DFT results

Compound; Case; Functional; Remark; Sn–O distance (attacked atom to leaving atom) [Å]; d(Sn–N) between the attacked atom and the N from the molecule [Å]; N–H distance (N from the molecule, H the transferred atom) [Å]; O(leaving)–H(transferred) distance [Å]
glassy ZnSnO₃; reaction Sn-O + NH3 → Sn-NH2 + H-O of one molecule with one Sn-O bond, at one 1.96 Å bond picked for a low transition state, with the attacked Sn bonded to 5 O, and the leaving O to 1 Sn and 2 Zn at angles of 110° and 112° to the bond, with the molecule beside it, before it reacts; r2SCAN+rVV10; "a learned potential made the glass; other bonds change too"; 2.05; 2.15; 1.02; 2.05